DFT results

mBJ predicts that orthorhombic ZnSiN2 (Pna21) (+4.5% shear strain between [001] and [100]) has a hole effective mass (harmonic mean over directions) of 1.380 mₑ.
LAK predicts that InAl2B2Sb4P (Imm2) has a hole effective mass (harmonic mean over directions) of 0.194 mₑ.
TASK predicts that K6O2ClBr (Cmmm) has a hole effective mass (harmonic mean over directions) of 1.888 mₑ.
HSE06+D3 gives LuSeCl (Pmmn) (remark: doubtful) a hole effective mass (harmonic mean over directions) of 0.610 mₑ.